DFT results

compound & symmetry & case & theory & remark & result \\
\hline
tetragonal Al$_{2}$SbAs & P$\bar{4}$m2 & $\mathrm{Si_{Sb}}$, atomically ordered alloy & r2SCAN+rVV10 & - & number of unpaired electrons in the 0 charge state 1; number of unpaired electrons in the -1 charge state 0.0; μ_Si in the PAW sphere at defect charge state q = 0 0.10 μ_B \\
YAG (YAG) & - & $\mathrm{Li_{Y}}$ & DFT-r2SCAN & - & number of unpaired electrons in the -1 charge state 1; number of unpaired electrons in the -2 charge state 0.0 \\
cubic MgZn$_{3}$Se$_{4}$ & P$\bar{4}$3m & $\mathrm{As_{i}}$, atomically ordered alloy & DFT-r2SCAN & the spin is unsure; a lower state may be missing; the guest may have taken a host atom's site & number of unpaired electrons in the +3 charge state 0.0 \\
cubic yttrium oxide & - & $\mathrm{Ni_{i}}$ & DFT-r2SCAN & a lower state may be missing & number of unpaired electrons in the +4 charge state 0.0; number of unpaired electrons in the +3 charge state 1; number of unpaired electrons in the +2 charge state 2; number of unpaired electrons in the +1 charge state 1; number of unpaired electrons in the 0 charge state 0.0; number of unpaired electrons in the -1 charge state 1 \\
tetragonal MgZnSe$_{2}$ & P$\bar{4}$m2 & vanadium atom occupying a Zn lattice site, atomically ordered alloy & r2SCAN+rVV10 & - & number of unpaired electrons in the +1 charge state 2; number of unpaired electrons in the 0 charge state 3; μ_V in the PAW sphere at defect charge state q = +1 1.93 μ_B; μ_V in the PAW sphere at defect charge state q = 0 2.54 μ_B \\
rhombohedral yttrium oxyfluoride & R$\bar{3}$m & $\mathrm{K_{Y}}$ & DFT-r2SCAN & the spin is unsure & number of unpaired electrons in the +2 charge state 2; number of unpaired electrons in the +1 charge state 1; number of unpaired electrons in the -1 charge state 1; number of unpaired electrons in the -2 charge state 0.0; μ_K in the PAW sphere at defect charge state q = +2 0.01 μ_B; μ_K in the PAW sphere at defect charge state q = +1 0.00 μ_B \\
zinc-blende AlP & F-43m & vanadium (V, which isn't a vacancy) on Al's site & DFT-r2SCAN & - & number of unpaired electrons in the +1 charge state 1; number of unpaired electrons in the 0 charge state 2; number of unpaired electrons in the -1 charge state 3; μ_V in the PAW sphere at defect charge state q = +1 1.16 μ_B; μ_V in the PAW sphere at defect charge state q = 0 1.88 μ_B; μ_V in the PAW sphere at defect charge state q = -1 2.31 μ_B \\
Zn2SnO4 & P4122 & Na on Zn's site, on the 4a site with 6 O neighbours at a mean 2.12 Å & DFT-r2SCAN & - & number of unpaired electrons in the 0 charge state 1; number of unpaired electrons in the -1 charge state 0.0 \\